Ir₂SnPb₃ in Pn3̄m, #224 (+4.5% [001]/[110] shear strain) was studied in r2SCAN+SOC (remark: doubtful), where its energy relative to the unstrained cell equals 3.510 meV/atom.

Within r2SCAN meta-GGA, Ba3Lu4O9 in R32 (+2% biaxial strain in the (0001) plane, other dimensions held) (remark: doubtful: two programs disagree under PBEsol) is found to have an energy relative to the unstrained cell of 11.34 meV/atom.

VPd3 in Pm-3m (+2.25% uniaxial strain along [111], other dimensions held) was studied in HISS (remark: not the ground state; doubtful), where its energy relative to the unstrained cell equals 5.637 meV/atom and its uniaxial stress, positive in tension equals 5.005 GPa.

Within r2SCAN meta-GGA, CsIF6 in R-3 (+2% biaxial strain in the (10-10) plane) is found to have an energy relative to the unstrained cell of 1.324 meV/atom and a mean in-plane stress, positive in tension of 0.502 GPa.

As2SSe2 in R-3m (-1.5% biaxial strain in the (0001) plane) was studied in vdW-DF-cx, where its energy relative to the unstrained cell equals 4.071 meV/atom and its mean in-plane stress, positive in tension equals -2.003 GPa.

InAl₂N₃ in P3m1, #156 (+3% [0001] uniaxial strain, lateral dimensions fixed) was studied in MACE-MPA-0 (machine-learned potential), where its energy relative to the unstrained cell equals 12.67 meV/atom and its uniaxial stress, positive in tension equals 10.77 GPa.

Within MS1, LiTlS in P3m1, #156 (+1.12% [0001]/[11̄00] shear strain) is found to have an energy relative to the unstrained cell of -1.601 meV/atom and a shear stress of -0.099 GPa.

Within r2SCAN meta-GGA, ZnTiO3 in Cmc21 (+1.5% uniaxial strain along [010]) is found to have an energy relative to the unstrained cell of 1.190 meV/atom and a uniaxial stress, positive in tension of 2.422 GPa.

Within PET-MAD-S 1.6 (machine-learned potential), A15 trivanadium silicide in Pm3̄n, #223 (uniaxial strain ε = -3% along [110]) is found to have an energy relative to the unstrained cell of 8.198 meV/atom and a uniaxial stress, positive in tension of -6.816 GPa.

Within PET-OMat-S (machine-learned potential), InGa₄As₂Sb₃ in R3m, #160 (uniaxial strain ε = +1.5% along [0001]) is found to have an energy relative to the unstrained cell of 1.764 meV/atom and a uniaxial stress, positive in tension of 1.310 GPa.

Within GGA-PBEsol, In₄AlP₄Sb in Imm2, #44 (uniaxial strain ε = +1.5% along [010]) is found to have an energy relative to the unstrained cell of 1.502 meV/atom and a uniaxial stress, positive in tension of 1.233 GPa.

Within r2SCAN meta-GGA, InAlP2 in P-4m2 (+1.5% biaxial strain in the (100) plane) is found to have an energy relative to the unstrained cell of 5.084 meV/atom and a mean in-plane stress, positive in tension of 2.331 GPa.

Cs₂SeCl₄Br₂ in I4/mmm, #139 (+3% (001) biaxial strain) was studied in r2SCAN meta-GGA, where its energy relative to the unstrained cell equals 3.128 meV/atom and its mean in-plane stress, positive in tension equals 0.479 GPa.

Within MACE-MPA-0 (machine-learned potential), Ba₂IrZnN in P4/mmm, #123 (uniaxial strain ε = -1% along [110]) is found to have an energy relative to the unstrained cell of 0.147 meV/atom and a uniaxial stress, positive in tension of -0.174 GPa.

copper nitride in Pm3̄m, #221 (+3% [111] uniaxial strain, lateral dimensions fixed) was studied in AM05, where its energy relative to the unstrained cell equals 5.432 meV/atom and its uniaxial stress, positive in tension equals 4.358 GPa.

Within PET-OMat-S (machine-learned potential), ScSnIO6 in P312 (-1.2% biaxial strain in the (0001) plane) is found to have an energy relative to the unstrained cell of 3.030 meV/atom and a mean in-plane stress, positive in tension of -2.769 GPa.

post-perovskite calcium stannate (uniaxial strain ε = +1% along [100]) was studied in r2SCAN meta-GGA, where its energy relative to the unstrained cell equals 1.287 meV/atom and its uniaxial stress, positive in tension equals 3.369 GPa.

Within PET-MAD-S 1.6 (machine-learned potential), Sc₃S₄ in I4/mmm, #139 (+1.6% (100) biaxial strain) is found to have an energy relative to the unstrained cell of 6.201 meV/atom and a mean in-plane stress, positive in tension of 3.016 GPa.

Within rVV10+SOC, RaMgPH in P3m1, #156 (+1% (0001) biaxial strain) is found to have an energy relative to the unstrained cell of 1.553 meV/atom and a mean in-plane stress, positive in tension of 1.037 GPa.

Within GGA-PBEsol, AgSnGaF₆ in P3, #143 (+1.5% (0001) biaxial strain) is found to have an energy relative to the unstrained cell of 1.705 meV/atom and a mean in-plane stress, positive in tension of 1.270 GPa.

NaFeS3 in R-3 (-2% biaxial strain in the (0001) plane) was studied in GGA-PBEsol, where its energy relative to the unstrained cell equals 6.339 meV/atom and its mean in-plane stress, positive in tension equals -2.750 GPa.

Within HSE06 hybrid DFT, φ-AgIn2 in I4/mcm (-4.5% biaxial strain in the (110) plane) (remark: doubtful) is found to have an energy relative to the unstrained cell of 22.00 meV/atom.

zinc-blende beryllium sulfide (uniaxial strain ε = -1% along [110]) was studied in DFT-LDA, where its energy relative to the unstrained cell equals 0.858 meV/atom and its uniaxial stress, positive in tension equals -1.802 GPa.

Within r2SCAN meta-GGA, wurtsalt ZnZrN₂ (+1.5% (0001) biaxial strain) is found to have an energy relative to the unstrained cell of 7.432 meV/atom and a mean in-plane stress, positive in tension of 6.454 GPa.

Cu3AsS4 in P-43m (+3% biaxial strain in the (111) plane) was studied in HSE06 hybrid DFT, where its energy relative to the unstrained cell equals 14.35 meV/atom and its mean in-plane stress, positive in tension equals 3.921 GPa.

HgSc₄As₄Se in R3m, #160 (uniaxial strain ε = +1.5% along [112̄0]) was studied in r2SCAN meta-GGA, where its energy relative to the unstrained cell equals 0.547 meV/atom and its uniaxial stress, positive in tension equals 0.399 GPa.

15R-ZnS in R3m (+2.4% uniaxial strain along [11-20]) was studied in GGA-PBEsol, where its energy relative to the unstrained cell equals 3.138 meV/atom and its uniaxial stress, positive in tension equals 2.171 GPa.

La₃Y₃InGa₂Ge₃ in C2, #5 (+1.5% (001) biaxial strain) was studied in PET-OMat-S (machine-learned potential), where its energy relative to the unstrained cell equals 4.677 meV/atom and its mean in-plane stress, positive in tension equals 1.818 GPa.

B3 magnesium selenide (-2.25% equibiaxial strain in (110), other strain components zero) was studied in SCAN, where its energy relative to the unstrained cell equals 10.46 meV/atom and its mean in-plane stress, positive in tension equals -2.843 GPa.

Mo₄S₃SeTe₄ in P3m1, #156 (+0.8% (0001) biaxial strain) was studied in rVV10, where its energy relative to the unstrained cell equals 1.618 meV/atom and its mean in-plane stress, positive in tension equals 1.385 GPa.

Within r2SCAN meta-GGA, Zn₃S₂Se in R3m, #160 (+3% (0001) biaxial strain) is found to have an energy relative to the unstrained cell of 16.15 meV/atom and a mean in-plane stress, positive in tension of 4.109 GPa.

Within MS2, MgCd3S4 in P-43m (-2.4% biaxial strain in the (001) plane) is found to have an energy relative to the unstrained cell of 4.866 meV/atom and a mean in-plane stress, positive in tension of -1.278 GPa.